First-principles data

Compound; Symmetry; Case; Theory; Remark; Result
La3MoO6; R-3; at 300 K; r²SCAN+U; -; "third- to second-order force ratio F3/F2 in percent at classical thermal displacements 16; percent 4-phonon contribution to τ⁻¹ of heat-carrying phonons 3; off-diagonal contribution to lattice thermal conductivity in percent 5"
CuCd2InS4; I-42m; -; DFT-r2SCAN; -; cell volume per atom 23.2 Å^3/atom
In2SiS3; P-1; holes; r²SCAN+SOC; The undoped crystal's own electrons and holes change the coefficient by 10 μV/K or more up to 10¹⁸ per cm³ at 900 K, and the second set's often at heavier doping and lower temperature too. Those values hang on the gap, and on giving electrons and holes the same relaxation time. r2SCAN usually makes a gap too narrow. HSE06 gives these bands a gap of 1.02 eV; "highest power factor normalised by the relaxation time at room temperature 5.2 ×10¹⁰ W/(m K² s); highest power factor normalised by the relaxation time at 600 K 12 ×10¹⁰ W/(m K² s); highest power factor normalised by the relaxation time at 900 K 19 ×10¹⁰ W/(m K² s)"
TiVF6; R-3; at 600 K; r²SCAN+U; -; "phononic part of the thermal conductivity for heat flow along the crystallographic a axis 2.9 W/mK; κph ∥ b 2.9 W/mK; phonon thermal conductivity parallel to c 3.8 W/mK"
CsNiBr3 (cesium nickel bromide); P6_3/mmc, #194; -; r²SCAN+U+rVV10; -; calculated E_gap 2.76 eV
Na2Al(OH)4Cl; P4/nmm, #129; -; DFT-r2SCAN; -; "per-axis rms displacement of Na atoms from equilibrium at 298 K 0.136 Å; per-axis rms displacement of Al atoms from equilibrium at 298 K 0.102 Å; per-axis rms displacement of O atoms from equilibrium at 298 K 0.123 Å; per-axis rms displacement of H atoms from equilibrium at 298 K 0.187 Å; per-axis rms displacement of Cl atoms from equilibrium at 298 K 0.132 Å"
SrRhIrO6; P312, #149; -; DFT-r2SCAN; -; "DOS-weighted average phonon frequency ωav 351 cm^-1; Debye temperature θD from the average phonon frequency 673 K; largest gap in the phonon spectrum 38 cm^-1; zero-point energy (ZPE) 65.2 meV per atom; constant-volume specific heat capacity at 298 K 0.359 J g⁻¹ K⁻¹"
Mg(HSeO3)2; P21/c; -; DFT-r2SCAN; -; "frequency of the most intense IR-active phonon 2948 cm^-1; maximum IR mode intensity 4214 km/mol; sum of IR intensities 10457 km/mol; highest polar longitudinal optical phonon frequency 3045 cm^-1"